Computed values

Crystal & System & Functional & Remark & F$_{restore}$ on the departing fragment, t = 17.8 fs [eV/Å] & F$_{restore}$ on the departing fragment, t = 35.8 fs [eV/Å] & F$_{restore}$ on the departing fragment, t = 56.8 fs [eV/Å] & F$_{restore}$ on the departing fragment, t = 82.3 fs [eV/Å] & F$_{restore}$ on the departing fragment, t = 113.8 fs [eV/Å] & F$_{restore}$ on the departing fragment, t = 157.3 fs [eV/Å] \\
\hline
fluorinated monoclinic HfO2(001), with 7.6 bridging F per nm², then modified (added HF: 0.9 per nm²) & recoil ejection of HfF3 from the surface, kick along the outward normal to the group HfF3 as a whole with ligands that it shared with its neighbours, which has 4 Hf-O and 2 F-Hf bonds to the surface and whose Hf lies 1.74 Å below the highest atom, 1.06 nm² cell at 0 K, one trajectory after a recoil of 11.89 eV, the departing fragment being the kicked atoms with any ligands that hung on them, less any that have broken away & r2SCAN molecular dynamics & may be off, as the trajectory didn't conserve energy well & 5.02 & 4.06 & 3.97 & 3.97 & 2.34 & 1.58 \\